Relaxed structures from a DFT study of these cases:
- atomic O on the ferromagnetic Ni(100) surface; 1.8 O atoms/nm²
- subsurface interstitial O under the ferromagnetic Ni(100) surface; 1.8 O atoms/nm²

They can include metastable forms, forms that only their symmetry keeps from distorting, and reference structures, such as a clean host or a free molecule. Many lattices were held, and may come from another functional. Learned potentials proposed many of the starting structures, and made any amorphous part.

A slab (63 Ni and 1 O atoms, net moment 39.3 μB), relaxed in rev-vdW-DF2 with the first 18 atoms held:
64
Lattice="7.4071 0 0 0 7.4071 0 0 0 24" pbc="T T F"
Ni 0 0 5.5
Ni 2.469 0 5.5
Ni 4.938 0 5.5
Ni 0 2.469 5.5
Ni 2.469 2.469 5.5
Ni 4.938 2.469 5.5
Ni 0 4.938 5.5
Ni 2.469 4.938 5.5
Ni 4.938 4.938 5.5
Ni 1.234 1.234 7.246
Ni 3.704 1.234 7.246
Ni 6.173 1.234 7.246
Ni 1.234 3.704 7.246
Ni 3.704 3.704 7.246
Ni 6.173 3.704 7.246
Ni 1.234 6.173 7.246
Ni 3.704 6.173 7.246
Ni 6.173 6.173 7.246
Ni -0.001 0 8.999
Ni 2.469 0 8.999
Ni 4.938 0 8.997
Ni 0 2.468 9.001
Ni 2.469 2.469 9.001
Ni 4.938 2.468 8.999
Ni 0 4.939 9.001
Ni 2.469 4.938 9.001
Ni 4.938 4.939 8.999
Ni 1.235 1.232 10.749
Ni 3.705 1.233 10.75
Ni 6.171 1.233 10.75
Ni 1.235 3.704 10.748
Ni 3.706 3.704 10.749
Ni 6.17 3.704 10.749
Ni 1.235 6.175 10.749
Ni 3.705 6.174 10.75
Ni 6.171 6.174 10.75
Ni 2.473 0 12.505
Ni 4.938 0 12.502
Ni 7.403 0 12.505
Ni 2.474 2.464 12.492
Ni 4.938 2.465 12.505
Ni 7.402 2.464 12.492
Ni 2.474 4.943 12.492
Ni 4.938 4.942 12.505
Ni 7.402 4.943 12.492
Ni 1.235 3.704 14.179
Ni 1.235 1.236 14.252
Ni 3.696 1.242 14.27
Ni 6.18 1.242 14.27
Ni 3.703 3.704 14.252
Ni 6.173 3.704 14.252
Ni 1.235 6.171 14.252
Ni 3.696 6.165 14.27
Ni 6.18 6.165 14.27
Ni 0.002 0 15.942
Ni 2.467 0 15.943
Ni 4.938 0 15.944
Ni 4.938 2.471 15.943
Ni 4.938 4.936 15.943
Ni 2.471 2.466 16.009
Ni 7.405 2.467 16.009
Ni 2.471 4.94 16.009
Ni 7.405 4.941 16.009
O 1.235 3.703 16.842

A slab (63 Ni and 1 O atoms, net moment 39.4 μB), relaxed in rev-vdW-DF2 with the first 18 atoms held:
64
Lattice="7.4071 0 0 0 7.4071 0 0 0 24" pbc="T T F"
Ni 0 0 5.5
Ni 2.469 0 5.5
Ni 4.938 0 5.5
Ni 0 2.469 5.5
Ni 2.469 2.469 5.5
Ni 4.938 2.469 5.5
Ni 0 4.938 5.5
Ni 2.469 4.938 5.5
Ni 4.938 4.938 5.5
Ni 1.234 1.234 7.246
Ni 3.704 1.234 7.246
Ni 6.173 1.234 7.246
Ni 1.234 3.704 7.246
Ni 3.704 3.704 7.246
Ni 6.173 3.704 7.246
Ni 1.234 6.173 7.246
Ni 3.704 6.173 7.246
Ni 6.173 6.173 7.246
Ni 0.004 0 9.001
Ni 2.469 0 9.002
Ni 4.934 0 9.001
Ni 0.008 2.461 8.997
Ni 2.469 2.465 9.001
Ni 4.929 2.461 8.997
Ni 0.008 4.946 8.997
Ni 2.469 4.942 9.001
Ni 4.929 4.946 8.997
Ni 6.172 3.704 10.664
Ni 1.244 1.225 10.761
Ni 3.693 1.225 10.761
Ni 6.172 1.209 10.754
Ni 1.259 3.704 10.753
Ni 3.678 3.704 10.754
Ni 1.244 6.182 10.761
Ni 3.693 6.182 10.761
Ni 6.172 6.198 10.754
Ni 0.001 0 12.559
Ni 2.469 0 12.558
Ni 4.936 0 12.559
Ni 0.098 2.37 12.557
Ni 4.838 2.37 12.558
Ni 2.468 2.467 12.559
O 6.172 3.704 12.586
Ni 2.468 4.94 12.559
Ni 0.098 5.037 12.557
Ni 4.838 5.037 12.558
Ni 1.244 1.225 14.365
Ni 3.693 1.225 14.365
Ni 6.172 1.214 14.375
Ni 1.255 3.704 14.376
Ni 3.682 3.704 14.376
Ni 1.244 6.182 14.365
Ni 3.693 6.182 14.365
Ni 6.172 6.193 14.375
Ni 6.172 3.704 14.507
Ni 0.006 0 16.066
Ni 2.469 0 16.071
Ni 4.932 0 16.066
Ni 0.022 2.446 16.08
Ni 4.914 2.446 16.08
Ni 2.468 2.462 16.067
Ni 2.468 4.945 16.067
Ni 0.022 4.961 16.08
Ni 4.914 4.961 16.08

A slab (63 Ni and 1 O atoms, net moment 39 μB), relaxed in rev-vdW-DF2 with the first 18 atoms held:
64
Lattice="7.4071 0 0 0 7.4071 0 0 0 24" pbc="T T F"
Ni 0 0 5.5
Ni 2.469 0 5.5
Ni 4.938 0 5.5
Ni 0 2.469 5.5
Ni 2.469 2.469 5.5
Ni 4.938 2.469 5.5
Ni 0 4.938 5.5
Ni 2.469 4.938 5.5
Ni 4.938 4.938 5.5
Ni 1.234 1.234 7.246
Ni 3.704 1.234 7.246
Ni 6.173 1.234 7.246
Ni 1.234 3.704 7.246
Ni 3.704 3.704 7.246
Ni 6.173 3.704 7.246
Ni 1.234 6.173 7.246
Ni 3.704 6.173 7.246
Ni 6.173 6.173 7.246
Ni 0 0.015 8.99
Ni 2.469 0.007 9.003
Ni 4.938 0.007 9.003
Ni 0 2.455 8.99
Ni 2.469 2.462 9.003
Ni 4.938 2.462 9.003
Ni 0 4.938 8.99
Ni 2.469 4.938 9.01
Ni 4.938 4.938 9.01
Ni 1.209 3.676 10.726
Ni 3.704 3.681 10.743
Ni 6.198 3.675 10.726
Ni 1.209 6.201 10.726
Ni 3.704 6.195 10.743
Ni 6.198 6.201 10.726
Ni 1.232 1.235 10.777
Ni 3.703 1.235 10.782
Ni 6.175 1.235 10.777
Ni 2.296 4.939 12.381
Ni 5.112 4.939 12.381
Ni 0 4.939 12.527
Ni 2.465 0.019 12.555
Ni 4.942 0.019 12.555
Ni 0 2.475 12.558
Ni 2.465 2.452 12.555
Ni 4.942 2.452 12.555
Ni 0 7.403 12.558
O 3.704 4.943 13.456
Ni 1.245 1.235 14.342
Ni 6.162 1.235 14.342
Ni 3.703 1.237 14.405
Ni 1.227 3.698 14.353
Ni 6.18 3.698 14.353
Ni 1.227 6.18 14.354
Ni 6.179 6.18 14.354
Ni 3.704 3.543 14.564
Ni 3.703 6.339 14.568
Ni 0 0.01 16.047
Ni 0 2.461 16.047
Ni 0 4.939 16.047
Ni 2.414 2.429 16.148
Ni 4.994 2.429 16.148
Ni 2.422 4.94 16.117
Ni 4.984 4.94 16.117
Ni 2.412 0.046 16.15
Ni 4.994 0.046 16.15

A slab (63 Ni and 1 O atoms, net moment 38.6 μB), relaxed in rev-vdW-DF2 with the first 18 atoms held:
64
Lattice="7.4071 0 0 0 7.4071 0 0 0 24" pbc="T T F"
Ni 0 0 5.5
Ni 2.469 0 5.5
Ni 4.938 0 5.5
Ni 0 2.469 5.5
Ni 2.469 2.469 5.5
Ni 4.938 2.469 5.5
Ni 0 4.938 5.5
Ni 2.469 4.938 5.5
Ni 4.938 4.938 5.5
Ni 1.234 1.234 7.246
Ni 3.704 1.234 7.246
Ni 6.173 1.234 7.246
Ni 1.234 3.704 7.246
Ni 3.704 3.704 7.246
Ni 6.173 3.704 7.246
Ni 1.234 6.173 7.246
Ni 3.704 6.173 7.246
Ni 6.173 6.173 7.246
Ni 0.002 0 9.023
Ni 2.467 0 9.024
Ni 4.938 0 9.026
Ni 0.023 2.443 8.98
Ni 2.446 2.443 8.98
Ni 4.938 2.449 8.995
Ni 0.023 4.964 8.981
Ni 2.446 4.964 8.98
Ni 4.938 4.958 8.995
Ni 3.534 3.703 10.64
Ni 6.342 3.703 10.641
Ni 1.234 1.238 10.806
Ni 3.696 1.215 10.799
Ni 6.181 1.215 10.799
Ni 1.235 3.704 10.781
Ni 1.234 6.17 10.806
Ni 3.696 6.192 10.8
Ni 6.181 6.192 10.799
O 4.938 3.707 11.721
Ni 2.475 0.001 12.594
Ni 4.938 0.002 12.622
Ni 7.402 0.001 12.594
Ni 0.018 2.457 12.599
Ni 2.451 2.457 12.599
Ni 0.018 4.951 12.599
Ni 2.451 4.952 12.599
Ni 4.939 2.284 12.772
Ni 4.939 5.127 12.775
Ni 1.235 1.23 14.387
Ni 3.677 1.205 14.445
Ni 6.201 1.206 14.445
Ni 1.235 3.704 14.369
Ni 3.683 3.705 14.411
Ni 6.194 3.705 14.411
Ni 1.235 6.179 14.387
Ni 3.676 6.205 14.446
Ni 6.201 6.205 14.446
Ni 0.026 0.001 16.132
Ni 2.445 0.002 16.132
Ni 4.939 0.002 16.13
Ni 0.015 2.474 16.094
Ni 2.456 2.474 16.094
Ni 4.939 2.474 16.085
Ni 0.015 4.935 16.094
Ni 2.456 4.935 16.094
Ni 4.939 4.936 16.084

A slab (63 Ni and 1 O atoms, net moment 39.3 μB), relaxed in rev-vdW-DF2 with the first 18 atoms held:
64
Lattice="7.4071 0 0 0 7.4071 0 0 0 24" pbc="T T F"
Ni 0 0 5.5
Ni 2.469 0 5.5
Ni 4.938 0 5.5
Ni 0 2.469 5.5
Ni 2.469 2.469 5.5
Ni 4.938 2.469 5.5
Ni 0 4.938 5.5
Ni 2.469 4.938 5.5
Ni 4.938 4.938 5.5
Ni 1.234 1.234 7.246
Ni 3.704 1.234 7.246
Ni 6.173 1.234 7.246
Ni 1.234 3.704 7.246
Ni 3.704 3.704 7.246
Ni 6.173 3.704 7.246
Ni 1.234 6.173 7.246
Ni 3.704 6.173 7.246
Ni 6.173 6.173 7.246
Ni 0 0 9.001
Ni 2.469 0.001 8.999
Ni 4.938 0 9.001
Ni 0.001 2.469 8.999
Ni 2.469 2.469 8.997
Ni 4.938 2.469 8.999
Ni 0 4.938 9.001
Ni 2.469 4.938 8.999
Ni 4.938 4.938 9.001
Ni 1.236 1.236 10.75
Ni 3.702 1.236 10.75
Ni 6.172 1.237 10.749
Ni 1.236 3.702 10.749
Ni 3.702 3.702 10.749
Ni 6.173 3.7 10.748
Ni 1.237 6.172 10.748
Ni 3.701 6.173 10.749
Ni 6.172 6.172 10.748
Ni 0.005 0.005 12.491
Ni 2.469 0.004 12.505
Ni 4.933 0.005 12.493
Ni 0.004 2.468 12.505
Ni 2.47 2.469 12.5
Ni 4.935 2.469 12.505
Ni 0.006 4.932 12.49
Ni 2.469 4.935 12.504
Ni 4.933 4.933 12.49
Ni 6.172 6.172 14.175
Ni 1.228 1.228 14.269
Ni 3.712 1.228 14.269
Ni 6.174 1.232 14.254
Ni 1.228 3.712 14.267
Ni 3.712 3.712 14.267
Ni 6.172 3.706 14.253
Ni 1.231 6.174 14.253
Ni 3.705 6.172 14.253
Ni 2.468 0.004 15.941
Ni 0.002 2.47 15.939
Ni 2.472 2.474 15.942
Ni 4.941 2.469 15.94
Ni 2.466 4.941 15.94
Ni 0.001 0.001 16.008
Ni 4.936 0.001 16.009
Ni 4.935 4.936 16.01
Ni 7.405 4.938 16.009
O 6.169 6.173 16.848
